The (110) surface of YPtPdIn in F4̄3m (7.1 Å film) was studied in DFT (PBEsol), where its work function Φ equals 3.80 eV. Within WC, the (110) surface of VWSn in I4/mmm (6.7 Å film) is found to have a work function Φ of 4.49 eV. Within DFT (PBEsol), the (11-20) surface of Co2PdNi4 in R-3m (6.3 Å film) is found to have a work function Φ of 4.63 eV. Within DFT-LDA, the (100) surface of VAu in P2₁/m (5.5 Å film) is found to have a work function Φ of 4.65 eV. Within r²SCAN+rVV10, the (110) surface of Ta₂Ru₃Al in P4/mmm (8.8 Å film) is found to have a work function Φ of 4.74 eV. Within HSE06 hybrid DFT, the (100) surface of Ca₃Mg₂In₃ in Immm (11.7 Å film) is found to have a work function Φ of 3.51 eV. Within DFT (PBEsol), the (010) surface of CuGe₃As₄ in Pmn2₁ (13.3 Å film) is found to have a work function Φ of 4.83 eV. Within r2SCAN meta-GGA, the (110) surface of Sc₄Ni₅Zn in P4/mmm (6.6 Å film) is found to have a work function Φ of 3.84 eV. The (010) surface of Pd₃Ag₄ in Immm (7.9 Å film) was studied in r2SCAN meta-GGA, where its work function Φ equals 4.63 eV. Within HSE03, the (010) surface of Sc₃Mn₂PdGe₃ in Amm2 (5.6 Å film) (remark: not the ground state; doubtful) is found to have a work function Φ of 3.58 eV. Within r²SCAN+rVV10, the (110) surface of RuCuAl3 in I4mm (6.6 Å film) is found to have a work function Φ of 4.65 eV. Within HSE06 hybrid DFT, the (010) surface of MgNiSi in Pnma (9.9 Å film) is found to have a work function Φ of 4.41 eV. Within HISS+SOC, the (112̄0) surface of LaAlSi₂ in P3̄m1 (6.2 Å film) is found to have a work function Φ of 3.85 eV. The (100) surface of D0a NbPt₃ (9.1 Å film) was studied in r2SCAN meta-GGA, where its work function Φ equals 5.04 eV. Within r²SCAN+SOC, the (001) surface of Ba₃Ag₂Sn₂ in C2/m (7.8 Å film) is found to have a work function Φ of 2.56 eV. The (11-20) surface of BaSrRhGe in R3m (6.5 Å film) was studied in r2SCAN meta-GGA, where its work function Φ equals 2.49 eV. The (100) surface of Rh₃Al in I4/mmm (5.7 Å film) was studied in BEEF-vdW, where its work function Φ equals 5.08 eV. Within HSEsol, a (100)-cut slab of Nb₂In₅ (about 10 Å thick, with Al for the outermost In) is found to have a work function Φ of 3.99 eV. The (100) surface of SmZn2Al2 in I4/mmm (4.1 Å film) was studied in DFT (PBEsol) (remark: not the ground state), where its work function Φ equals 3.84 eV. Within mBEEF, the (001) surface of NaCl-type YS (16.4 Å film) is found to have a work function Φ of 2.32 eV. Within r²SCAN+SOC, the (10-11) surface of PdPt2Sb2 in R-3m (10.3 Å film) is found to have a work function Φ of 4.82 eV. Within HSE03, the (112̄0) surface of BaAu₃Si in R3m (16.9 Å film) (remark: doubtful: the cells may differ in a second way, such as a distortion that only some of them made, so their differences needn't come from the stated change) is found to have a work function Φ of 4.17 eV. Within DFT (PBEsol), a (112̄0)-cut slab of Mn₂ZnC (about 8 Å thick (on the ordered crystal's own axes), with Fe for the outermost Mn) is found to have a work function Φ of 4.46 eV. Within HISS, the (101̄0) surface of Ca₃NiAl₃Si₂ in P6̄2m (11.8 Å film) is found to have a work function Φ of 3.07 eV. The (101̄0) surface of Zr₃IrNi₂Zn₃ in P6̄2m (12.2 Å film) was studied in vdW-DF2, where its work function Φ equals 4.15 eV. The (111) surface of RuRh₃ in Pm3̄m (8.7 Å film) was studied in r2SCAN meta-GGA, where its work function Φ equals 5.13 eV. Within DFT-LDA, the (110) surface of MgTiIrGa in F4̄3m (10.9 Å film) is found to have a work function Φ of 3.75 eV. Within HSE06 hybrid DFT, the (010) surface of Ca2AgGaN in P21/m (7.2 Å film) is found to have a work function Φ of 2.72 eV. Within HSEsol, the (110) surface of Ni₅CuAl₄ in P4/mmm (6.1 Å film) is found to have a work function Φ of 4.89 eV. The (100) surface of WFe₂Ni in I4̄m2 (5.4 Å film) was studied in HSEsol, where its work function Φ equals 4.42 eV. Within TASK, the (110) surface of Ta₄NbMo₅ in P4/mmm (9.0 Å film) is found to have a work function Φ of 4.29 eV. Within HSE06 hybrid DFT, the (101) surface of Ti₄VGe₃ in I4/mcm (11.1 Å film) is found to have a work function Φ of 3.81 eV.